DFT results

According to DFT (r2SCAN), V<sub>O</sub><sup>0</sup> (4-fold site) in Sn<sub>2</sub>ZnCdO<sub>6</sub> (R3) (40-atom cell, from the pure elements) has an energy of formation of 3.86 eV.
At the DFT (PBEsol) level, V<sub>S</sub><sup>0</sup> (next to 1 Cd and 3 Zn) in ZnCdS<sub>2</sub> (P3m1) (32-atom cell, from the pure elements) shows an energy of formation of 3.33 eV.
According to DFT (PBEsol), V<sub>Al</sub><sup>0</sup> (next to 6 Al and 6 Co) in Al<sub>5</sub>Co<sub>2</sub> (P6<sub>3</sub>/mmc) (28-atom cell, Al-rich) has an energy of formation of 2.40 eV.
According to DFT (PBEsol), V<sub>Rb</sub><sup>0</sup> in perovskite-type NbRbO<sub>3</sub> (Amm2) (30-atom cell, from the pure elements) (remark: doubtful) has an energy of formation of 4.42 eV.
According to DFT (PBEsol), As<sub>i</sub><sup>0</sup> in In<sub>6</sub>P<sub>3</sub>As<sub>2</sub>Sb (P1) (24-atom cell, from the pure elements) (remark: doubtful) has an energy of formation of 2.45 eV.
At the MACE-MPA-0 (machine-learned potential) level, V<sub>P</sub><sup>0</sup> in NiLuP (F-43m) (24-atom cell, from the pure elements) shows an energy of formation of 4.25 eV.
According to DFT (r2SCAN), Hf<sub>Ti</sub><sup>0</sup> in NbTi<sub>2</sub>HfN<sub>4</sub> (P-1) (32-atom cell, from the pure elements) (remark: doubtful) has an energy of formation of 0.02 eV.
At the SevenNet-0 (machine-learned potential) level, V<sub>Ge</sub><sup>0</sup> (site 1 of 3) in SiGe<sub>7</sub> (P-42m) (under -1.5% of biaxial strain in the (001) plane, 32-atom cell, Ge-rich) shows an energy of formation of 1.23 eV.